| Compound | Space group | Functional | Result |
|---|---|---|---|
| ZnLa$_{3}$Ge$_{3}$ | #44 | DFT (r2SCAN) | d$_{NN}$(Zn–Ge) 2.44 Å; shortest Ge–Ge bond length 2.60 Å; d$_{NN}$(La–Ge) 3.17 Å; d$_{NN}$(La–Zn) 3.18 Å |
| Zn$_{3}$Pd$_{2}$Rh | #123 | DFT (r2SCAN) | Rh 4d orbital occupancy per atom 8.8; E$_{F}$-referenced center of mass of the occupied Rh 4d partial DOS -2.17 eV; Pd 4d orbital occupancy per atom 9.6; E$_{F}$-referenced center of mass of the occupied Pd 4d partial DOS -3.32 eV; Zn 3d orbital occupancy per atom 10; E$_{F}$-referenced center of mass of the occupied Zn 3d partial DOS -7.28 eV |
| Mo$_{2}$Cu$_{3}$O$_{10}$ | #14 | DFT (r2SCAN) | effective DOS N$_{v}$ (T = 300 K) 7.3e+19 cm⁻³; energy separation to the next valence band of the same spin 0.00 eV; splitting between the highest spin-up and highest spin-down valence states 0.36 eV |
| Ba2Hg3Sb2 | C2/m | r2SCAN+rVV10 | enthalpy of formation -0.75 eV atom⁻¹ |
| CeLaO$_{2}$Te | #107 | r2SCAN shifted to the HSE06 gap | real part of the refractive index at 589 nm with the electric field perpendicular to c 2.38; refractive index n$_{c}$ at 589 nm 2.27 |
| KFrS | #129 | r2SCAN with spin–orbit coupling | energy separation of the spin-split valence bands 0.00 meV; valence-band linear Rashba/Dresselhaus spin-splitting coefficient 0.00 eV Å; spin-orbit-induced spin splitting in the conduction band 0.00 meV; spin-splitting strength α in the conduction band 0.00 eV Å |
| YCeO$_{2}$I$_{2}$ | #99 | r2SCAN+rVV10 | O 2p orbital occupancy per atom 4.8; centroid of the occupied O 2p PDOS (E$_{VBM}$ = 0) -5.01 eV; I 5p orbital occupancy per atom 5.3; centroid of the occupied I 5p PDOS (E$_{VBM}$ = 0) -3.68 eV |
| cesium silver bismuth bromide double perovskite | - | r2SCAN+rVV10 | K/G 2.53; longitudinal sound velocity v$_{L}$ 2.92 km/s; transverse acoustic velocity 1.49 km/s; mean sound speed 1.67 km/s; Debye temperature T$_{D}$ 151 K; minimum lattice contribution to the thermal conductivity 0.30 W/m-K |
| IrFe$_{3}$Si$_{4}$ | #146 | DFT (r2SCAN) | Fe 3d projected DOS at the Fermi level (states/eV per Fe atom) 0.91; Ir 5d projected DOS at the Fermi level (states/eV per Ir atom) 0.30; Si 3p projected DOS at the Fermi level (states/eV per Si atom) 0.11 |
| RuNi$_{3}$V$_{2}$ | #65 | DFT (r2SCAN) | density of states at the Fermi energy 0.90 per eV per atom |
| Al$_{2}$InPd$_{3}$ | #123 | DFT (r2SCAN) | mean Bader atomic volume of palladium 20.7 Å3; mean Bader atomic volume of indium 17.0 Å3; mean Bader atomic volume of aluminum 6.4 Å3 |
| Rh$_{5}$NiMg$_{4}$ | #123 | DFT (r2SCAN) | plasma energy ħω_p 5.64 eV; square root of the mean-square Fermi velocity 5.74 ×10⁵ m/s; resistivity–mean free path product (ρλ) 9.73 ×10⁻¹⁶ Ω m²; lowest plasma frequency ω$_{p}$ 4.26 eV; maximum plasma frequency 6.22 eV; resistivity–mean free path product along the best axis 8.00 ×10⁻¹⁶ Ω m² |
| Na3ScRh2O6 | No. 12 | DFT (r2SCAN) | out-of-plane (⊥ ab) electron effective mass m* 1.8 m0; electron effective mass along the a axis 1.9 m0; electron effective mass along b 2.0 m0 |
| RbTlCu2Br4 | I222 | r2SCAN+rVV10 | energy spacing of the two uppermost valence bands 0.33 eV |
| C$_{13}$H$_{13}$FN$_{2}$OS | #2 | r2SCAN+rVV10 | hole effective mass m$_{h}$* at 8° from [010] 3.4 m0; effective mass of holes at an angle of 19° to [10$\bar{1}$] 9.2 m0; effective mass of holes at an angle of 21° to [111] 24 m0 |
| PdMgAs | #129 | DFT (r2SCAN) | interband ε$_{2}$ at 0.5 eV 28; interband ε$_{2}$ at 0.75 eV 27; interband ε$_{2}$ at 1 eV 20; interband ε$_{2}$ at 1.25 eV 14; interband ε$_{2}$ at 1.5 eV 7.7; interband ε$_{2}$ at 2 eV 3.3 |